DFT results

According to HSE06 + Boltzmann transport with a constant relaxation time, LuRu [Pm-3m, No. 221] (after r2SCAN structural relaxation) (remark: the same calculation in r2SCAN missed its lab check on Hall coefficients for a constant mean free path) has a normal Hall coefficient at 295 K (low field, negative for n-type conduction) of 0.592 ×10⁻¹⁰ m³/C. According to r²SCAN + Boltzmann transport with electron-phonon scattering, epsilon-Cu3Sn [Pmmn, No. 59] (a < c < b) (remark: this method missed its lab check on Hall coefficients for a constant mean free path) has a low-field Hall coefficient R0 for H ∥ a at T = 295 K of 0.181 ×10⁻¹⁰ m³/C, an ordinary RH (B ∥ b, B → 0, 295 K) of 0.499 ×10⁻¹⁰ m³/C, a normal Hall coefficient at 295 K in a weak magnetic field parallel to c (negative for n-type conduction) of 1.27 ×10⁻¹⁰ m³/C, a direction-averaged ordinary low-field Hall coefficient RH at 295 K (negative for electrons) of 0.650 ×10⁻¹⁰ m³/C and a lattice-scattering-limited Hall mobility at 295 K based on averages over directions of 11 cm2/V·s. At the LAK + Boltzmann transport with a constant mean free path level, YPb3 [Pm-3m, No. 221] (after r2SCAN structural relaxation) (remark: the same calculation in r2SCAN missed its lab check) shows a normal Hall coefficient at 295 K (low field, negative for n-type conduction) of 1.63 ×10⁻¹⁰ m³/C. According to LAK + Boltzmann transport with a constant relaxation time, MoTe2 [P2_1/m, No. 11] (r²SCAN geometry, b < a < c setting) (remark: the same calculation in r2SCAN missed its lab check on Hall coefficients for a constant mean free path; without dispersion, so weakly bound layers or chains may lie too far apart; its Fermi surface is small, so slight doping could change this greatly; so anisotropic that a polycrystal's value can lie far from the mean) has a direction-averaged ordinary low-field Hall coefficient RH at 295 K (negative for electrons) of -111 ×10⁻¹⁰ m³/C. According to LAK + Boltzmann transport with a constant mean free path, Zr5Al4 [P6_3/mcm, No. 193] (after r2SCAN structural relaxation) (remark: the same calculation in r2SCAN missed its lab check; so anisotropic that a polycrystal's value can lie far from the mean) has a low-field Hall coefficient R0 for H ∥ a at T = 295 K of -0.929 ×10⁻¹⁰ m³/C, a normal Hall coefficient at 295 K in a weak magnetic field parallel to c (negative for n-type conduction) of 12.2 ×10⁻¹⁰ m³/C and a direction-averaged ordinary low-field Hall coefficient RH at 295 K (negative for electrons) of 3.44 ×10⁻¹⁰ m³/C. According to RPBE + Boltzmann transport with electron-phonon scattering, Cu3Au-type ScIr3 (remark: the same calculation in r2SCAN missed its lab check on Hall coefficients for a constant mean free path) has a normal Hall coefficient at 295 K (low field, negative for n-type conduction) of 1.47 ×10⁻¹⁰ m³/C and a Hall mobility limited by electron-phonon scattering at T = 295 K of 6.4 cm2/V·s. At the LAK + Boltzmann transport with a constant mean free path level, NiPdAs [P-62m, No. 189] (after r2SCAN structural relaxation) (remark: the same calculation in r2SCAN missed its lab check) shows a low-field Hall coefficient R0 for H ∥ a at T = 295 K of 0.941 ×10⁻¹⁰ m³/C, a normal Hall coefficient at 295 K in a weak magnetic field parallel to c (negative for n-type conduction) of -1.42 ×10⁻¹⁰ m³/C and a direction-averaged ordinary low-field Hall coefficient RH at 295 K (negative for electrons) of 0.153 ×10⁻¹⁰ m³/C. At the r²SCAN + Boltzmann transport with a constant relaxation time level, BaCu2Sb2 [P4/nmm] (r2SCAN structure) (remark: this method missed its lab check on Hall coefficients for a constant mean free path; so anisotropic that a polycrystal's value can lie far from the mean) shows a low-field Hall coefficient R0 for H ∥ a at T = 295 K of 5.63 ×10⁻¹⁰ m³/C, a normal Hall coefficient at 295 K in a weak magnetic field parallel to c (negative for n-type conduction) of 1.63 ×10⁻¹⁰ m³/C and a direction-averaged ordinary low-field Hall coefficient RH at 295 K (negative for electrons) of 4.29 ×10⁻¹⁰ m³/C. According to r²SCAN+SOC + Boltzmann transport with a constant mean free path, LaMo6S8 [R-3] (r2SCAN structure) (remark: the same calculation in r2SCAN missed its lab check; so anisotropic that a polycrystal's value can lie far from the mean) has a low-field Hall coefficient R0 for H ∥ a at T = 295 K of 8.48 ×10⁻¹⁰ m³/C, a normal Hall coefficient at 295 K in a weak magnetic field parallel to c (negative for n-type conduction) of 25.5 ×10⁻¹⁰ m³/C and a direction-averaged ordinary low-field Hall coefficient RH at 295 K (negative for electrons) of 14.2 ×10⁻¹⁰ m³/C. According to HSE06 + Boltzmann transport with a constant relaxation time, Lu3SnC [Pm-3m, No. 221] (after r2SCAN structural relaxation) (remark: the same calculation in r2SCAN missed its lab check on Hall coefficients for a constant mean free path) has a normal Hall coefficient at 295 K (low field, negative for n-type conduction) of -8.05 ×10⁻¹⁰ m³/C. At the r²SCAN+SOC + Boltzmann transport with a constant mean free path level, Ca2Hg [Pnma] (r2SCAN structure, axes b < a < c) (remark: the same calculation in r2SCAN missed its lab check; so anisotropic that a polycrystal's value can lie far from the mean) shows a low-field Hall coefficient R0 for H ∥ a at T = 295 K of -9.74 ×10⁻¹⁰ m³/C, an ordinary RH (B ∥ b, B → 0, 295 K) of -26.8 ×10⁻¹⁰ m³/C, a normal Hall coefficient at 295 K in a weak magnetic field parallel to c (negative for n-type conduction) of -6.59 ×10⁻¹⁰ m³/C and a direction-averaged ordinary low-field Hall coefficient RH at 295 K (negative for electrons) of -14.4 ×10⁻¹⁰ m³/C. According to HSE06 + Boltzmann transport with a constant mean free path, SrNiSi3 [I4mm] (r2SCAN structure) (remark: the same calculation in r2SCAN missed its lab check) has a low-field Hall coefficient R0 for H ∥ a at T = 295 K of 0.350 ×10⁻¹⁰ m³/C, a normal Hall coefficient at 295 K in a weak magnetic field parallel to c (negative for n-type conduction) of 1.94 ×10⁻¹⁰ m³/C and a direction-averaged ordinary low-field Hall coefficient RH at 295 K (negative for electrons) of 0.881 ×10⁻¹⁰ m³/C.